First-principles data

When a neutral S vacancy in LuSH (P4/nmm) (24-atom cell) is calculated with PBE (remark: doubtful), the net magnetic moment of the simulation cell (spin only) is 0.149 μ_B and the maximum atom-resolved spin moment is 0.004 μ_B. We ran PBE on hafnium-site vanadium in HfZr4O10 (I4/m, #87) (1 in 4) and found that its net magnetic moment of the simulation cell (spin only) is 1 μ_B and its maximum atom-resolved spin moment is 0.905 μ_B. When antimony-site silicon (SiSb) in paraelectric SbSI (Pnma, #62) (1 in 8) is calculated with rev-vdW-DF2, the net magnetic moment of the simulation cell (spin only) is 0.999 μ_B and the maximum atom-resolved spin moment is 0.228 μ_B. When a substitutional fluorine atom (FC) in a sheet of C (1 in 32) is calculated with PBEsol (remark: doubtful), the net magnetic moment of the simulation cell (spin only) is 0.333 μ_B and the maximum atom-resolved spin moment is 0.035 μ_B. We ran optB88-vdW on a neutral aluminum vacancy defect (VAl) in InAlN2 (P3m1, #156) (36-atom cell) (remark: doubtful: the moment doesn't fit the electron count, so bands are partly filled on this k-mesh) and found that its net magnetic moment of the simulation cell (spin only) is 2.889 μ_B and its maximum atom-resolved spin moment is 0.436 μ_B. We ran LDA on indium-site lead (PbIn) (next to 1 In and 3 Te) in In2Ga2STe3 (P3m1, #156) (1 in 8) (remark: doubtful: the moment doesn't fit the electron count, so bands are partly filled on this k-mesh) and found that its net magnetic moment of the simulation cell (spin only) is 0.525 μ_B and its maximum atom-resolved spin moment is 0.065 μ_B. We ran LDA on sulfur-site chlorine (ClS) (site 1 of 2) in ZnPS3 (C2/m, #12) (1 in 18) (remark: doubtful: the moment doesn't fit the electron count, so bands are partly filled on this k-mesh) and found that its net magnetic moment of the simulation cell (spin only) is 0.778 μ_B and its maximum atom-resolved spin moment is 0.269 μ_B. We ran PBEsol on selenium-site phosphorus (PSe) (site 1 of 2) in KNaLi2Se2 (P4mm, #99) (under +1% of biaxial strain in the (001) plane, 12.5% P) and found that its net magnetic moment of the simulation cell (spin only) is 1 μ_B and its maximum atom-resolved spin moment is 0.702 μ_B. When a neutral Na vacancy in NaMgBO3 (C2/c) (36-atom cell) is calculated with r2SCAN (remark: doubtful: the moment doesn't fit the electron count, so bands are partly filled on this k-mesh), the net magnetic moment of the simulation cell (spin only) is 0.779 μ_B and the maximum atom-resolved spin moment is 0.072 μ_B. We ran PBE+D3(BJ) on a neutral gallium self-interstitial (Ga(i)) in InGaN2 (P3m1, #156) (48-atom cell) (remark: doubtful: the moment doesn't fit the electron count, so bands are partly filled on this k-mesh) and found that its net magnetic moment of the simulation cell (spin only) is 0.875 μ_B and its maximum atom-resolved spin moment is 0.224 μ_B. We ran r²SCAN+D4 on Zn substituting for Al (site 3 of 3) in InAlSe2 (Cm) (16.7% Zn) and found that its net magnetic moment of the simulation cell (spin only) is 1 μ_B and its maximum atom-resolved spin moment is 0.110 μ_B. When a neutral sulfur-on-silver antisite defect (SAg) in AgCrS2 (R3m, #160) (under -2% of biaxial strain in the (0001) plane, 28-atom cell) is calculated with PBE+U (remark: doubtful: the moment doesn't fit the electron count, so bands are partly filled on this k-mesh), the net magnetic moment of the simulation cell (spin only) is 20.2 μ_B and the maximum atom-resolved spin moment is 3.179 μ_B. We ran r2SCAN on a neutral Ni vacancy in L12 Pt3Ni (Pm-3m) (32-atom cell) (remark: doubtful) and found that its net magnetic moment of the simulation cell (spin only) is 1.904 μ_B. When tellurium-site arsenic (AsTe) (next to 3 W) in WMoS3Te (P3m1, #156) (16.7% As) is calculated with PBE (remark: doubtful), the net magnetic moment of the simulation cell (spin only) is 0.009 μ_B and the maximum atom-resolved spin moment is 0.002 μ_B. We ran LDA on antimony-site molybdenum (MoSb) in Sb2AsPO10 (C2, #5) (1 in 4) (remark: doubtful) and found that its net magnetic moment of the simulation cell (spin only) is 0.000 μ_B and its maximum atom-resolved spin moment is 0.000 μ_B. When a neutral Mg vacancy (site 1 of 3) in Mg5ZnO6 (C2/m) (24-atom cell) is calculated with r2SCAN, the net magnetic moment of the simulation cell (spin only) is 2 μ_B and the maximum atom-resolved spin moment is 0.264 μ_B. We ran HSE06 on a neutral titanium vacancy defect (VTi) (site 2 of 2) in ZrTi3O8 (C222, #21) (36-atom cell) (remark: doubtful) and found that its net magnetic moment of the simulation cell (spin only) is 4 μ_B. When oxygen-site phosphorus (PO) (next to 1 Ga and 3 In) in InGaZnO4 (R3m, #160) (1 in 16) is calculated with PBE (remark: doubtful), the net magnetic moment of the simulation cell (spin only) is 1 μ_B. When Al substituting for Ge (site 2 of 4) in Ge4STeSe2 (Pm) (1 in 16) is calculated with r2SCAN (remark: doubtful: the moment doesn't fit the electron count, so bands are partly filled on this k-mesh), the net magnetic moment of the simulation cell (spin only) is 0.555 μ_B and the maximum atom-resolved spin moment is 0.059 μ_B. We ran PBEsol on a neutral cadmium vacancy defect (VCd) (site 6 of 6) in Cd3SSe2 (Cm, #8) (36-atom cell) (remark: doubtful: the moment doesn't fit the electron count, so bands are partly filled on this k-mesh) and found that its net magnetic moment of the simulation cell (spin only) is 0.512 μ_B and its maximum atom-resolved spin moment is 0.095 μ_B. When aluminum-site mercury (HgAl) in Sc2AlN3 (Immm, #71) (under -1.5% of biaxial strain in the (001) plane ({110} on the underlying cubic axes), 1 in 5) is calculated with PBEsol (remark: doubtful), the net magnetic moment of the simulation cell (spin only) is 0.300 μ_B and the maximum atom-resolved spin moment is 0.044 μ_B. When Hf substituting for Ta in Ta2O5 (Pmmn) (25% Hf) is calculated with PBE (remark: doubtful: the moment doesn't fit the electron count, so bands are partly filled on this k-mesh), the net magnetic moment of the simulation cell (spin only) is 0.529 μ_B and the maximum atom-resolved spin moment is 0.126 μ_B. We ran PBE on lanthanum-site barium (BaLa) in hexagonal La2O3 (P-3m1, #164) (1 in 12) and found that its net magnetic moment of the simulation cell (spin only) is 0.987 μ_B and its maximum atom-resolved spin moment is 0.076 μ_B. We ran LDA on strontium-site silver (AgSr) in rock-salt SrO (12.5% Ag) (remark: doubtful) and found that its net magnetic moment of the simulation cell (spin only) is 0.002 μ_B and its maximum atom-resolved spin moment is 0.000 μ_B.